{"formula": "germanium (space group Fd-3m) with a substitutional indium concentration of 1.4×10²¹ atoms/cm³ (3.12 at.%)", "case": "periodic array of neutral dopants, at the undoped r2SCAN lattice, no spin-orbit coupling, conduction band edge taken at L", "xc": "r2SCAN", "remark": "not checked against measurements", "εv − εF for the undoped host with a jellium background at matched hole concentration [eV]": 0.492}
{"formula": "SiGe (F-43m) with Al replacing 3.12% of the Si atoms (7.3×10²⁰ cm⁻³)", "case": "ordered alloy, periodic array of neutral dopants, at the undoped r2SCAN lattice, no spin-orbit coupling", "xc": "TASK on r2SCAN geometries", "remark": "not checked against measurements", "εv − εF for the undoped host with a jellium background at matched hole concentration [eV]": 0.329}
{"formula": "InP (F-43m) with Mg on 3.12% of the In sites (6.1×10²⁰ cm⁻³)", "case": "periodic array of neutral dopants, at the undoped r2SCAN+rVV10 lattice, no spin-orbit coupling", "xc": "LAK on r2SCAN geometries", "remark": "not checked against measurements", "hole Fermi energy measured down from the top of the valence band [eV]": 0.158, "conduction band minimum relative to the Fermi level [eV]": 1.799}
{"formula": "Ge:B (Fd-3m, [B] = 3.4×10²⁰ cm⁻³, 0.781% of Ge sites)", "case": "periodic array of neutral dopants, at the undoped r2SCAN lattice, no spin-orbit coupling, conduction band edge taken at L", "xc": "LAK on r2SCAN geometries", "remark": "not checked against measurements", "valence band maximum minus Fermi energy for the pristine crystal with an equal number of holes in the rigid-band picture [eV]": 0.209, "Fermi-level DOS of the undoped crystal in the rigid-band approximation (RBA) at the same hole density p [per eV per cm³]": 2.6e+21}
{"formula": "bulk GaAs (F-43m) in which Mg substitutes for 6.25% of the Ga (N_Mg = 1.4×10²¹ cm⁻³)", "case": "periodic array of neutral dopants, at the undoped r2SCAN lattice, no spin-orbit coupling", "xc": "LAK on r2SCAN geometries", "remark": "not checked against measurements", "εv − εF for the undoped host with a jellium background at matched hole concentration [eV]": 0.340}
{"formula": "InP (F-43m) with Si replacing 1.56% of the P atoms (3.1×10²⁰ cm⁻³)", "case": "periodic array of neutral dopants, at the undoped r2SCAN+rVV10 lattice, no spin-orbit coupling", "xc": "TASK on r2SCAN geometries", "remark": "not checked against measurements", "εv − εF for the undoped host with a jellium background at matched hole concentration [eV]": 0.116}
{"formula": "InAs (F-43m) with Ge replacing 1.56% of the As atoms (2.8×10²⁰ cm⁻³)", "case": "periodic array of neutral dopants, at the undoped r2SCAN+rVV10 lattice, no spin-orbit coupling", "xc": "r2SCAN", "remark": "not checked against measurements", "hole Fermi energy measured down from the top of the valence band [eV]": 0.110, "conduction band minimum relative to the Fermi level [eV]": 0.209}
{"formula": "diamond:B (Fd-3m host, 1.56% B occupancy of the C sites, 2.8×10²¹ dopants per cm³)", "case": "periodic array of neutral dopants, at the undoped r2SCAN lattice, no spin-orbit coupling", "xc": "TASK on r2SCAN geometries", "remark": "not checked against measurements", "hole Fermi energy measured down from the top of the valence band [eV]": 0.566, "conduction band minimum relative to the Fermi level [eV]": 4.749}
{"formula": "boron-doped Si3Ge (P-4m2) containing 2.5×10²⁰ cm⁻³ of substitutional B_Ge (2.08% of that sublattice)", "case": "ordered alloy, periodic array of neutral dopants, at the undoped r2SCAN lattice, no spin-orbit coupling", "xc": "r2SCAN", "remark": "not checked against measurements", "hole Fermi energy measured down from the top of the valence band [eV]": 0.145, "conduction band minimum relative to the Fermi level [eV]": 0.697}
{"formula": "Si3Ge (P-4m2) with Al on 3.12% of the Ge sites (3.8×10²⁰ cm⁻³)", "case": "ordered alloy, periodic array of neutral dopants, at the undoped r2SCAN lattice, no spin-orbit coupling", "xc": "r2SCAN", "remark": "not checked against measurements", "valence band maximum minus Fermi energy for the pristine crystal with an equal number of holes in the rigid-band picture [eV]": 0.187, "Fermi-level DOS of the undoped crystal in the rigid-band approximation (RBA) at the same hole density p [per eV per cm³]": 3.4e+21}
{"formula": "gallium-doped Si3Ge (P-4m2) containing 3.8×10²⁰ cm⁻³ of substitutional Ga_Ge (3.12% of that sublattice)", "case": "ordered alloy, periodic array of neutral dopants, at the undoped r2SCAN lattice, no spin-orbit coupling", "xc": "TASK on r2SCAN geometries", "remark": "not checked against measurements", "εv − εF for the undoped host with a jellium background at matched hole concentration [eV]": 0.209}
{"formula": "SiGe (F-43m) with In replacing 3.7% of the Ge atoms (8.7×10²⁰ cm⁻³)", "case": "ordered alloy, periodic array of neutral dopants, at the undoped r2SCAN lattice, no spin-orbit coupling", "xc": "LAK on r2SCAN geometries", "remark": "not checked against measurements", "εv − εF for the undoped host with a jellium background at matched hole concentration [eV]": 0.320}
{"formula": "4H-SiC (P63mc) with B on 0.781% of the Si sites (3.8×10²⁰ cm⁻³)", "case": "periodic array of neutral dopants, site beside 4 C (hexagonal), at the undoped r2SCAN lattice, site symmetry 3m, no spin-orbit coupling", "xc": "TASK on r2SCAN geometries", "remark": "not checked against measurements; another form is close in energy, and other methods may prefer it", "valence band maximum minus Fermi energy for the pristine crystal with an equal number of holes in the rigid-band picture [eV]": 0.087, "Fermi-level DOS of the undoped crystal in the rigid-band approximation (RBA) at the same hole density p [per eV per cm³]": 6.5e+21}
{"formula": "GaAs (F-43m) with Mg on 1.56% of the Ga sites (3.4×10²⁰ cm⁻³)", "case": "periodic array of neutral dopants, at the undoped r2SCAN lattice, no spin-orbit coupling", "xc": "TASK on r2SCAN geometries", "remark": "not checked against measurements", "εv − εF for the undoped host with a jellium background at matched hole concentration [eV]": 0.151}
{"formula": "GaAs (F-43m) with Be replacing 3.12% of the Ga atoms (6.9×10²⁰ cm⁻³)", "case": "periodic array of neutral dopants, at the undoped r2SCAN lattice, no spin-orbit coupling", "xc": "HSE06 on r2SCAN geometries", "remark": "not checked against measurements", "εv − εF for the undoped host with a jellium background at matched hole concentration [eV]": 0.232}
{"formula": "4H-SiC (space group P6₃mc) with 1.56% of the Si atoms replaced by Ga (7.6×10²⁰ cm⁻³)", "case": "periodic array of neutral dopants, site beside 4 C (hexagonal), at the undoped r2SCAN lattice, site symmetry 3m, no spin-orbit coupling", "xc": "HSE06 on r2SCAN geometries", "remark": "not checked against measurements; another form is close in energy, and other methods may prefer it", "εv − εF for the undoped host with a jellium background at matched hole concentration [eV]": 0.149}
{"formula": "SiGe (F-43m) with Al replacing 1.56% of the Ge atoms (3.7×10²⁰ cm⁻³)", "case": "ordered alloy, periodic array of neutral dopants, at the undoped r2SCAN lattice, no spin-orbit coupling", "xc": "LAK on r2SCAN geometries", "remark": "not checked against measurements", "εv − εF for the undoped host with a jellium background at matched hole concentration [eV]": 0.187}
{"formula": "bulk InP (F-43m) in which Be substitutes for 6.25% of the In (N_Be = 1.2×10²¹ cm⁻³)", "case": "periodic array of neutral dopants, at the undoped r2SCAN+rVV10 lattice, no spin-orbit coupling", "xc": "LAK on r2SCAN geometries", "remark": "not checked against measurements", "valence band maximum minus Fermi energy for the pristine crystal with an equal number of holes in the rigid-band picture [eV]": 0.258, "Fermi-level DOS of the undoped crystal in the rigid-band approximation (RBA) at the same hole density p [per eV per cm³]": 7.5e+21}
{"formula": "SiGe (F-43m) with B replacing 3.12% of the Ge atoms (7.3×10²⁰ cm⁻³)", "case": "ordered alloy, periodic array of neutral dopants, at the undoped r2SCAN lattice, no spin-orbit coupling", "xc": "TASK on r2SCAN geometries", "remark": "not checked against measurements", "valence band maximum minus Fermi energy for the pristine crystal with an equal number of holes in the rigid-band picture [eV]": 0.329, "Fermi-level DOS of the undoped crystal in the rigid-band approximation (RBA) at the same hole density p [per eV per cm³]": 3.6e+21}
{"formula": "4H-SiC:Ga (P63mc, [Ga] = 1.3×10²¹ cm⁻³, 2.78% of Si sites)", "case": "periodic array of neutral dopants, site beside 4 C (hexagonal), at the undoped r2SCAN lattice, site symmetry 3m, no spin-orbit coupling", "xc": "LAK on r2SCAN geometries", "remark": "not checked against measurements; another form is close in energy, and other methods may prefer it", "hole Fermi energy measured down from the top of the valence band [eV]": 0.163, "conduction band minimum relative to the Fermi level [eV]": 3.093}
{"formula": "InAs (F-43m) with Si replacing 3.12% of the As atoms (5.6×10²⁰ cm⁻³)", "case": "periodic array of neutral dopants, at the undoped r2SCAN+rVV10 lattice, no spin-orbit coupling", "xc": "LAK on r2SCAN geometries", "remark": "not checked against measurements", "εv − εF for the undoped host with a jellium background at matched hole concentration [eV]": 0.175}
{"formula": "SiGe (F-43m) with In replacing 1.56% of the Ge atoms (3.7×10²⁰ cm⁻³)", "case": "ordered alloy, periodic array of neutral dopants, at the undoped r2SCAN lattice, no spin-orbit coupling", "xc": "TASK on r2SCAN geometries", "remark": "not checked against measurements", "valence band maximum minus Fermi energy for the pristine crystal with an equal number of holes in the rigid-band picture [eV]": 0.213, "Fermi-level DOS of the undoped crystal in the rigid-band approximation (RBA) at the same hole density p [per eV per cm³]": 2.7e+21}
{"formula": "2H-MoS2 (P63/mmc) with V on 4.17% of the Mo sites (7.7×10²⁰ cm⁻³)", "case": "bulk layered crystal, periodic array of neutral dopants, at the undoped r2SCAN+rVV10 lattice, no spin-orbit coupling", "xc": "TASK on r2SCAN+rVV10 geometries", "remark": "not checked against measurements", "εv − εF for the undoped host with a jellium background at matched hole concentration [eV]": 0.399}
{"formula": "2H-MoTe2 (P63/mmc) with Ta on 12.5% of the Mo sites (1.6×10²¹ cm⁻³)", "case": "bulk layered crystal, periodic array of neutral dopants, at the undoped r2SCAN+rVV10 lattice, no spin-orbit coupling", "xc": "r2SCAN on r2SCAN+rVV10 geometries", "remark": "not checked against measurements", "valence band maximum minus Fermi energy for the pristine crystal with an equal number of holes in the rigid-band picture [eV]": 0.226, "Fermi-level DOS of the undoped crystal in the rigid-band approximation (RBA) at the same hole density p [per eV per cm³]": 2.1e+22}
{"formula": "GaN in the P63mc structure containing 9.2×10²⁰ cadmium impurities per cubic centimeter on 2.08% of the gallium lattice positions", "case": "periodic array of neutral dopants, at the undoped r2SCAN lattice, no spin-orbit coupling", "xc": "r2SCAN", "remark": "not checked against measurements", "valence band maximum minus Fermi energy for the pristine crystal with an equal number of holes in the rigid-band picture [eV]": 0.133, "Fermi-level DOS of the undoped crystal in the rigid-band approximation (RBA) at the same hole density p [per eV per cm³]": 1.1e+22}
{"formula": "InAs (F-43m) with C replacing 1.56% of the As atoms (2.8×10²⁰ cm⁻³)", "case": "periodic array of neutral dopants, at the undoped r2SCAN+rVV10 lattice, no spin-orbit coupling", "xc": "TASK on r2SCAN geometries", "remark": "not checked against measurements", "valence band maximum minus Fermi energy for the pristine crystal with an equal number of holes in the rigid-band picture [eV]": 0.119, "Fermi-level DOS of the undoped crystal in the rigid-band approximation (RBA) at the same hole density p [per eV per cm³]": 3.6e+21}
{"formula": "Si:B (Fd-3m, [B] = 2.3×10²⁰ cm⁻³, 0.463% of Si sites)", "case": "periodic array of neutral dopants, at the undoped r2SCAN lattice, no spin-orbit coupling", "xc": "r2SCAN", "remark": "not checked against measurements", "valence band maximum minus Fermi energy for the pristine crystal with an equal number of holes in the rigid-band picture [eV]": 0.118, "Fermi-level DOS of the undoped crystal in the rigid-band approximation (RBA) at the same hole density p [per eV per cm³]": 3e+21}
{"formula": "2H-WS2:As (P63/mmc, 6.25% S-site substitution, [As] = 2.3×10²¹ cm⁻³)", "case": "bulk layered crystal, periodic array of neutral dopants, at the undoped r2SCAN+rVV10 lattice, no spin-orbit coupling", "xc": "HSE06 on r2SCAN+rVV10 geometries", "remark": "not checked against measurements", "εv − εF for the undoped host with a jellium background at matched hole concentration [eV]": 0.773}
{"formula": "Se-site-doped 2H-MoSe2 (P63/mmc) with an atomic ratio P/(Se + P) of 2.08% (6.7×10²⁰ cm⁻³)", "case": "bulk layered crystal, periodic array of neutral dopants, at the undoped r2SCAN+rVV10 lattice, no spin-orbit coupling", "xc": "LAK on r2SCAN+rVV10 geometries", "remark": "not checked against measurements; the sampled k-points may miss some valleys", "εv − εF for the undoped host with a jellium background at matched hole concentration [eV]": 0.293}
{"formula": "Si:Tl (Fd-3m, [Tl] = 7.7×10²⁰ cm⁻³, 1.56% of Si sites)", "case": "periodic array of neutral dopants, at the undoped r2SCAN lattice, no spin-orbit coupling", "xc": "LAK on r2SCAN geometries", "remark": "not checked against measurements", "hole Fermi energy measured down from the top of the valence band [eV]": 0.215, "conduction band minimum relative to the Fermi level [eV]": 1.126}
{"formula": "Ge:B (Fd-3m, [B] = 8.1×10²⁰ cm⁻³, 1.85% of Ge sites)", "case": "periodic array of neutral dopants, at the undoped r2SCAN lattice, no spin-orbit coupling, conduction band edge taken at L", "xc": "TASK on r2SCAN geometries", "remark": "not checked against measurements", "εv − εF for the undoped host with a jellium background at matched hole concentration [eV]": 0.400}
{"formula": "2H-WS2 (P63/mmc) with Nb on 12.5% of the W sites (2.3×10²¹ cm⁻³)", "case": "bulk layered crystal, periodic array of neutral dopants, at the undoped r2SCAN+rVV10 lattice, no spin-orbit coupling", "xc": "r2SCAN on r2SCAN+rVV10 geometries", "remark": "not checked against measurements", "valence band maximum minus Fermi energy for the pristine crystal with an equal number of holes in the rigid-band picture [eV]": 0.729, "Fermi-level DOS of the undoped crystal in the rigid-band approximation (RBA) at the same hole density p [per eV per cm³]": 9.6e+21}